crystal & space group & method & remark & energy of mixing from MoAl5 and MoCu5 in the R32 structure [meV/atom] \\
\hline
MoAl$_{2}$Cu$_{3}$ intermetallic & C2, No. 5 & HSE06 & doubtful: the cell and its end members may not have kept one structure & -12.46 \\